Simulation summary

Formula; Space group; System; Method; Remark; Result
Mn(SiCl3)(CO)5 crystal; -; molecular crystal, space group P21/c, 8 formula units per primitive cell; r²SCAN+rVV10//rev-vdW-DF2; "the same calculation in rev-vdW-DF2 missed its lab check on differences between like compounds; melting and decomposition are ignored; a very soft mode may overstate the entropy and pressure"; log10 of the vapor pressure in Pa (25 °C) 0.2
h-BN; P63/mmc, no. 194; nearest-neighbor C_B–H_i pair, at the measured lattice, charge +1, spin 1/2, about C3v symmetry, nucleus: N with 3 B at 1.47 Å, 1.79 Å from the atom with the most spin; HSE; this charge is never the stable one; net p spin on the atom (in its PAW sphere) 0.075 electrons
ordered Hf0.5Zr0.5O2; Pc, no. 7; nearest-neighbor Ga_Hf–Ta_Hf pair, polar orthorhombic phase, Hf and Zr in alternate (001) planes, charge 0, atom: O with 1 Ga at 2.06 Å, 2 Zr at 2.17 to 2.36 Å and 1 Ta at 2.21 Å, 2.1 Å from the defect; r²SCAN ΔSCF; such values missed their lab check; "core-level O 1s binding-energy shift (relative to the same site in the perfect crystal) -0.16 eV; core-level O 1s binding-energy shift (relative to the mean over O's sites in the perfect crystal) 0.06 eV; initial-state part of the O 1s shift (relative to the same site in the perfect crystal) 0.08 eV; final-state (screening) part of the O 1s shift (relative to the same site in the perfect crystal) -0.24 eV"
intermediate of the gas-phase ligand exchange AlH(CH3CH(CH3)O)(CH3) + AlH3 → AlH2(CH3CH(CH3)O) + AlH2(CH3); -; singlet, with both the old and the new bonds; ωB97X-D3(BJ); -; "entropy at 298 K and 1 bar relative to the separated reactants -164.2 J/(mol K); Al-Al distance (additional bond between the two reactants) 2.57 Å; Al-Al Mayer bond order (additional bond between the two reactants) 0.31; total Hirshfeld charge on the first reactant's atoms 0.06 e"
Cu grain boundary diffusion along the Σ9 (221)[1-10] symmetric tilt boundary in fcc Rh; -; -; GGA-PBEsol; the same calculation in r2SCAN missed its lab check; segregation energy from its most stable site in bulk Rh (negative if bound) -0.14 eV
N on O's site near the interface of amorphous HfO2 on amorphous InGa3Zn2O8; -; 1.9 Å into the amorphous HfO2 from interface 1, at a site bonded to 3 Hf + 1 Zn, Fermi level at the VBM of amorphous InGa3Zn2O8, against N2 molecules and O2 molecules; HSE; "one site in one model; includes a wider rearrangement of the stack; not converged with the cell's size; not checked against measurements"; "formation energy (charge +5) -8.40 eV; formation energy (charge +4) -6.45 eV; formation energy (charge +3) -3.37 eV"
bare NiAl(110) surface; -; ordered monolayer of the thiol C12H23F3S (R-SH → RS* + ½ H2, R = 12,12,12-trifluorododecyl), 2.89 molecules per nm², 1 per cell; r²SCAN+rVV10 on rev-vdW-DF2 geometries; not checked against measurements; "reaction energy per molecule (from the uncoated surface and the gas, negative if favourable) -2.34 eV; work function of the uncoated surface 4.88 eV"
missing O atom with H added, near the boundary of amorphous La2O3 on amorphous SiO2; -; 2.4 Å into the amorphous La2O3 from interface 1; HISS; "one site in one model; a broken-symmetry spin state; includes a wider rearrangement of the stack; not checked against measurements"; binding energy (positive if bound) relative to a free H atom (Fermi level at the CBM of amorphous La2O3) 3.25 eV
α-Al2O3; R-3c, no. 167; nearest-neighbor Y_Al–Zr_Al pair, charge 0, spin 1/2, about C3 symmetry, nucleus: O with 4 Al at 1.86 to 1.99 Å, 3.39 Å from the atom with the most spin, mean of 3 alike; r²SCAN on HSE06 geometries; in a test radical the isotropic part was over 25% off the all-electron value; "isotropic ¹⁷O hyperfine coupling a -3.01 MHz; axial ¹⁷O hyperfine coupling b (A∥ = a + 2b) -0.66 MHz"
monoclinic HfO2; P21/c, no. 14; nearest-neighbor Lu_Hf–Si_Hf pair, charge 0, spin 1/2, about C1 symmetry, nucleus: Si with 5 O at 1.67 to 1.84 Å, part of the defect, 2.95 Å from the atom with the most spin; DD-PBE0 on HSE06 geometries; "a lower, rearranged state exists; the isotropic part lacks core polarization"; "isotropic ²⁹Si hyperfine coupling a 18.1 MHz; axial ²⁹Si hyperfine coupling b (A∥ = a + 2b) -0.41 MHz"
aqueous-phase scission by H3PO4 of the phosphorus–oxygen bond in PO(OH)2-OPO(OH)2 (a cluster representing phosphorus-doped silica glass); -; 3 further explicit waters, etchant at 1 mol/L, associative path; ωB97M-V/SMD//B3LYP-D4; "this method missed its lab check; the change with temperature is unreliable"; "Gibbs energy barrier at 80 °C (largest rise from the reactants or any minimum reached first) 103.7 kJ/mol; log10 of the Eyring rate per bond in s⁻¹ (80 °C, 1 mol/L of etchant) -2.5; Gibbs energy barrier at 160 °C (largest rise from the reactants or any minimum reached first) 113.2 kJ/mol; log10 of the Eyring rate per bond in s⁻¹ (160 °C, 1 mol/L of etchant) -0.7"
5-fold site on the ScF3(100) surface; -; reaction Sc(dmae)2* + F* → Sc vacancy + ScF(dmae)2(g) (dmae = 2-dimethylaminoethoxide) at a top Sc atom (originally bonded to 5 F), 1.62 nm² cell; HSE06-D3(BJ)//r²SCAN+rVV10; "not checked against measurements; a state may be metastable; includes a rearrangement of the surface; the vacancy's form may be peculiar to r2SCAN+rVV10"; desorption energy of the etch product 6.34 eV